DFT results

orthorhombic TiAsS in Immm; r2SCAN+rVV10; magnetic moment per atom: 0.00 μB/atom
orthorhombic FeGa2O4 (iron gallium oxide) in Imma; r2SCAN+rVV10; magnetic moment per atom: 0.00 μB/atom
orthorhombic TlLuSn2S4 (thallium lutetium tin sulfide) in Cmmm; r2SCAN+rVV10; magnetic moment per atom: 0.00 μB/atom
trigonal AgGdTe2 (silver gadolinium telluride) in P3m1; r2SCAN+rVV10; magnetic moment per atom: 0.00 μB/atom
triclinic Ag2FeTeO6 in P1; r2SCAN; magnetic moment per atom: 0.00 μB/atom
orthorhombic Mg2OsH4 (magnesium osmium hydride) in Cmcm; r2SCAN+rVV10; magnetic moment per atom: 0.00 μB/atom
tetragonal AgCuBr2 (silver copper bromide) in P-42m; r2SCAN+rVV10; magnetic moment per atom: 0.00 μB/atom
orthorhombic plumbous oxide (PbO) in Pmn21; rev-vdW-DF2; magnetic moment per atom: 0.00 μB/atom
trigonal Be2As2O7 in P-31m; r2SCAN+rVV10; magnetic moment per atom: 0.00 μB/atom
ferroelectric rubidium dihydrogen orthophosphate in Fdd2; r2SCAN+rVV10; magnetic moment per atom: 0.00 μB/atom
RbCr3O8 in C2/m; r2SCAN+rVV10; magnetic moment per atom: 0.00 μB/atom
CH4O3Se in P-1; r2SCAN+rVV10; magnetic moment per atom: 0.00 μB/atom
Fe2(PO4)Cl in I41/a; r2SCAN+U; magnetic moment per atom: 0.00 μB/atom
cubic Tl3TaS4 (thallium tantalum sulfide) in I-43m; HSEsol; magnetic moment per atom: 0.00 μB/atom
orthorhombic Na2CrO3 (sodium chromium oxide) in Cmc21; r2SCAN (remark: the magnetic order is undecided); magnetic moment per atom: 0.33 μB/atom
orthorhombic La4N2S3 in Pnnm; r2SCAN; magnetic moment per atom: 0.00 μB/atom